Simulation summary

scandium magnesium nitride (Sc₆Mg₂N) (#225)
functional: DFT-r2SCAN
shear modulus: 47.2 GPa
Young's modulus: 114 GPa
Poisson ratio: 0.21
density: 2.90 g/cm³
hydrostatic bulk modulus: 65.1 GPa
universal anisotropy index: 0.78

CSi₉Y₁₅ (#186)
functional: DFT-r2SCAN
shear modulus: 55.6 GPa
Young's modulus: 133 GPa
Poisson ratio: 0.20
density: 4.43 g/cm³
hydrostatic bulk modulus: 71.3 GPa
universal anisotropy index: 0.37

C₆H₁₆F₄N₂Si (#4)
functional: r²SCAN+rVV10
shear modulus: 7.3 GPa
Young's modulus: 18.8 GPa
Poisson ratio: 0.29
density: 1.61 g/cm³
hydrostatic bulk modulus: 15.0 GPa
universal anisotropy index: 2.1

intermetallic CaZrTiIr₂ (#119)
functional: DFT-r2SCAN
shear modulus: 31.8 GPa
Young's modulus: 88.1 GPa
Poisson ratio: 0.39
density: 8.94 g/cm³
hydrostatic bulk modulus: 129 GPa
universal anisotropy index: 1.0

intermetallic Ag₅Zn₂Ga₅ (#12)
functional: DFT-r2SCAN
shear modulus: 20.1 GPa
Young's modulus: 55.2 GPa
Poisson ratio: 0.38
density: 8.05 g/cm³
hydrostatic bulk modulus: 67.4 GPa
universal anisotropy index: 1.8

gallium titanium fluoride (GaTiF₆) (#2)
functional: r²SCAN+U
shear modulus: 33.3 GPa
Young's modulus: 72.4 GPa
Poisson ratio: 0.09
density: 3.84 g/cm³
hydrostatic bulk modulus: 22.4 GPa
universal anisotropy index: 5.1

O₁₃P₄Sr₃ (#2)
functional: DFT-r2SCAN
shear modulus: 31.9 GPa
Young's modulus: 81.6 GPa
Poisson ratio: 0.28
density: 3.66 g/cm³
hydrostatic bulk modulus: 60.1 GPa
universal anisotropy index: 1.0

intermetallic NbPt₆Zn (#123)
functional: DFT-r2SCAN
shear modulus: 94.8 GPa
Young's modulus: 253 GPa
Poisson ratio: 0.33
density: 18.1 g/cm³
hydrostatic bulk modulus: 250 GPa
universal anisotropy index: 0.32

intermetallic TiCoGa₅ (#123)
functional: DFT-r2SCAN
shear modulus: 60.0 GPa
Young's modulus: 155 GPa
Poisson ratio: 0.29
density: 7.24 g/cm³
hydrostatic bulk modulus: 122 GPa
universal anisotropy index: 0.26

C₁₅H₁₅Cl₅Cu₅N₃S₃ (#8)
functional: r²SCAN+rVV10
shear modulus: 8.3 GPa
Young's modulus: 22.5 GPa
Poisson ratio: 0.35
density: 2.49 g/cm³
hydrostatic bulk modulus: 21.6 GPa
universal anisotropy index: 3.1

intermetallic Cr₃Ga (#223)
functional: DFT-r2SCAN
shear modulus: 70.7 GPa
Young's modulus: 169 GPa
Poisson ratio: 0.20
density: 6.53 g/cm³
hydrostatic bulk modulus: 92.4 GPa
universal anisotropy index: 0.00

silver bismuth cadmium oxide (Ag₃BiCd₂O₆) (#12)
functional: DFT-r2SCAN
shear modulus: 21.2 GPa
Young's modulus: 59.4 GPa
Poisson ratio: 0.40
density: 7.52 g/cm³
hydrostatic bulk modulus: 96.6 GPa
universal anisotropy index: 9.1